ScSbO$_4$ [Cmmm, No. 65] / TASK / computed E$_g$,dir^TASK − E$_g$,fund^TASK: 0.00 eV
Sr$_3$Si$_2$As$_4$ [C2/c, No. 15] / TASK / computed E$_g$,dir^TASK − E$_g$,fund^TASK: 0.06 eV
BaZn$_2$O$_3$ [Immm, No. 71] / TASK / computed E$_g$,dir^TASK − E$_g$,fund^TASK: 0.57 eV
MgCd$_2$Se$_2$S [Cc, No. 9] / TASK / computed E$_g$,dir^TASK − E$_g$,fund^TASK: 0.00 eV
ScGa(BO$_3$)$_2$ [R$\bar{3}$, No. 148] / TASK / computed E$_g$,dir^TASK − E$_g$,fund^TASK: 0.08 eV
NOF [P212121] / TASK / computed E$_g$,dir^TASK − E$_g$,fund^TASK: 0.21 eV
Ga3O3(AsO4) [R3m] / TASK / computed E$_g$,dir^TASK − E$_g$,fund^TASK: 0.08 eV
Zn$_2$GeO$_4$ [P4$_1$22, No. 91] / TASK / computed E$_g$,dir^TASK − E$_g$,fund^TASK: 0.00 eV
Ba$_2$CuScO$_4$ [P4/mmm, No. 123] / TASK / computed E$_g$,dir^TASK − E$_g$,fund^TASK: 0.06 eV
CuTaO$_3$ [R$\bar{3}$c, No. 167] / TASK / computed E$_g$,dir^TASK − E$_g$,fund^TASK: 0.02 eV
forsterite (Mg$_2$SiO$_4$) [Pnma, No. 62] / TASK / computed E$_g$,dir^TASK − E$_g$,fund^TASK: 0.00 eV
ZnRh$_2$O$_4$ [Fd$\bar{3}$m, No. 227] / TASK / computed E$_g$,dir^TASK − E$_g$,fund^TASK: 0.00 eV
Ac3AlS6 [Cmc21] / TASK / computed E$_g$,dir^TASK − E$_g$,fund^TASK: 0.00 eV
BaSr$_2$Sn$_3$O$_9$ [C2, No. 5] / TASK / computed E$_g$,dir^TASK − E$_g$,fund^TASK: 0.05 eV
Cu2Al2Se3S [C2] / TASK / computed E$_g$,dir^TASK − E$_g$,fund^TASK: 0.00 eV
In2Ga4O9 [C2/m] / TASK / computed E$_g$,dir^TASK − E$_g$,fund^TASK: 0.00 eV